Calculated properties

We ran r2SCAN on Y$_{2}$Co$_{3}$Ru$_{3}$Ni$_{4}$ (P6/mmm, hexagonal) (m/n superlattice, m = 2, n = 2) and found that its density of states within about 0.4 eV of the Fermi level is 0.930 states/eV per atom, its spin polarisation near the Fermi level is -36.93 % and its largest spin moment on one atom is 1.829 μB.
When V$_{2}$Ni$_{3}$Pd$_{3}$ (Pmmn, orthorhombic) (m/n superlattice, m = 2, n = 2) is calculated with PBEsol, the density of states within about 0.4 eV of the Fermi level is 0.870 states/eV per atom.
When Nb$_{2}$Fe (I4/mmm, tetragonal) is calculated with HSE06, the density of states within about 0.4 eV of the Fermi level is 0.499 states/eV per atom, the spin polarisation near the Fermi level is 15.73 % and the largest spin moment on one atom is 2.509 μB.
When Ir2SnGe (Pbcm) (2 + 2 superlattice) is calculated with PBEsol, the density of states within about 0.4 eV of the Fermi level is 0.368 states/eV per atom.
When HfTiInGa (P4mm, tetragonal) is calculated with MVS, the density of states within about 0.4 eV of the Fermi level is 0.653 states/eV per atom.
When YbPd2Pt (P4/mmm) is calculated with LDA, the density of states within about 0.4 eV of the Fermi level is 4.351 states/eV per atom.
When Lu$_{3}$PbC (Pm$\bar{3}$m, cubic) is calculated with AM05, the density of states within about 0.4 eV of the Fermi level is 0.413 states/eV per atom.
We ran r2SCAN on ZrScAl (P3m1, trigonal) (m/n superlattice, m = 4, n = 4) and found that its density of states within about 0.4 eV of the Fermi level is 0.968 states/eV per atom.
We ran PBEsol on Er$_{2}$SbSe (R$\bar{3}$m, rhombohedral) (remark: doubtful) and found that its density of states within about 0.4 eV of the Fermi level is 2.913 states/eV per atom.
We ran r2SCAN on Sc$_{4}$BC (Imma, orthorhombic) (m/n superlattice, m = 1, n = 1) and found that its density of states within about 0.4 eV of the Fermi level is 0.840 states/eV per atom.
When A15 Mo$_{3}$Sn is calculated with LDA, the density of states within about 0.4 eV of the Fermi level is 0.589 states/eV per atom.
We ran r2SCAN on CaNi$_{2}$GeSi (P4/nmm, tetragonal) and found that its density of states within about 0.4 eV of the Fermi level is 0.542 states/eV per atom.
When Sc$_{4}$AuCuAgCd (R3m, rhombohedral) (m/n superlattice, m = 1, n = 1) is calculated with r2SCAN, the density of states within about 0.4 eV of the Fermi level is 0.752 states/eV per atom.
We ran MS2 on CMo$_{2}$ (P$\bar{3}$m1, trigonal) and found that its density of states within about 0.4 eV of the Fermi level is 0.535 states/eV per atom.
When YSiGe (I$\bar{4}$m2, tetragonal) (m/n superlattice, m = 1, n = 1) is calculated with LDA, the density of states within about 0.4 eV of the Fermi level is 0.381 states/eV per atom.
When Ti2Fe4AlGa (P4/mmm) (1 + 1 superlattice) is calculated with WC, the density of states within about 0.4 eV of the Fermi level is 1.103 states/eV per atom, the spin polarisation near the Fermi level is -32.28 % and the largest spin moment on one atom is 0.339 μB.
When Sc$_{2}$Ni$_{8}$ZnAu (P$\bar{4}$m2, tetragonal) (m/n superlattice, m = 1, n = 1) is calculated with r2SCAN, the density of states within about 0.4 eV of the Fermi level is 0.812 states/eV per atom.
When LaCuHgAu (Amm2, orthorhombic) (m/n superlattice, m = 1, n = 1) is calculated with r²SCAN+SOC, the density of states within about 0.4 eV of the Fermi level is 0.522 states/eV per atom.
We ran r2SCAN on Ti$_{2}$Co$_{2}$Ni$_{2}$GaAl (P$\bar{4}$m2, tetragonal) and found that its density of states within about 0.4 eV of the Fermi level is 0.851 states/eV per atom.
We ran OFR2 on HfZrGa$_{2}$Sn$_{4}$ (Cmme, orthorhombic) (m/n superlattice, m = 2, n = 2) and found that its density of states within about 0.4 eV of the Fermi level is 0.594 states/eV per atom.
We ran PBEsol on Ta$_{3}$Ti$_{3}$Ge$_{2}$ (R32, rhombohedral) (m/n superlattice, m = 1, n = 1) and found that its density of states within about 0.4 eV of the Fermi level is 1.218 states/eV per atom.
We ran r2SCAN on Ta$_{3}$Nb$_{3}$Te$_{2}$ (R$\bar{3}$, rhombohedral) (m/n superlattice, m = 2, n = 2) and found that its density of states within about 0.4 eV of the Fermi level is 0.493 states/eV per atom.
We ran LDA on Sr$_{2}$AgPdAu$_{8}$ (P$\bar{6}$m2, hexagonal) (m/n superlattice, m = 1, n = 1) (remark: doubtful) and found that its density of states within about 0.4 eV of the Fermi level is 0.310 states/eV per atom.
We ran SG4 on Hf$_{2}$ZrTiN$_{2}$ (P2/m, monoclinic) (m/n superlattice, m = 2, n = 2) and found that its density of states within about 0.4 eV of the Fermi level is 0.758 states/eV per atom.
When Ta$_{2}$Pd$_{5}$Ir$_{5}$ (P2/m, monoclinic) (m/n superlattice, m = 1, n = 1) is calculated with OFR2, the density of states within about 0.4 eV of the Fermi level is 0.826 states/eV per atom.
We ran r²SCAN-L on Y$_{2}$Ag$_{2}$SiGe (P$\bar{6}$m2, hexagonal) (m/n superlattice, m = 1, n = 1) and found that its density of states within about 0.4 eV of the Fermi level is 0.349 states/eV per atom.
When KFeO3 (Pm-3m) is calculated with PBEsol, the density of states within about 0.4 eV of the Fermi level is 0.463 states/eV per atom, the spin polarisation near the Fermi level is -25.73 % and the largest spin moment on one atom is 2.470 μB.
We ran AM05 on Nb$_{5}$Pd (P4/mmm, tetragonal) and found that its density of states within about 0.4 eV of the Fermi level is 1.051 states/eV per atom.
We ran r²SCAN+rVV10 on NbSeS (R3m, rhombohedral) (m/n superlattice, m = 2, n = 2) and found that its density of states within about 0.4 eV of the Fermi level is 0.702 states/eV per atom.
When MnCuCo4Sn2 (No. 123) (m/n superlattice, m = 2, n = 2) is calculated with vdW-DF2, the density of states within about 0.4 eV of the Fermi level is 0.978 states/eV per atom, the spin polarisation near the Fermi level is -20.33 % and the largest spin moment on one atom is 3.188 μB.
We ran MS-PBEl on TaMoC$_{2}$ (P$\bar{6}$m2, hexagonal) (m/n superlattice, m = 1, n = 1) and found that its density of states within about 0.4 eV of the Fermi level is 0.506 states/eV per atom.
When Nb$_{5}$V$_{5}$Cr$_{2}$ (Pmmm, orthorhombic) (m/n superlattice, m = 1, n = 1) is calculated with AM05, the density of states within about 0.4 eV of the Fermi level is 1.303 states/eV per atom.